Calculated properties

## hexagonal Na3Sb [P63/mmc]
r2SCAN and r2SCAN+rVV10 results
ε_inf: 7.10
ionic contribution to the dielectric constant: 5.23
refractive index: 2.66
birefringence Δn: 0.027
normal-incidence reflectance below the band gap: 0.206
electronic polarisability: 18.4 Å³ per formula unit

## La2ZnTi2O8 [P-4m2], absolute temperature 600 K
r²SCAN results
median heat-carrier MFP: 14 nm
median speed of heat-carrying phonons: 3.1 km/s
median heat-carrier lifetime: 4.0 ps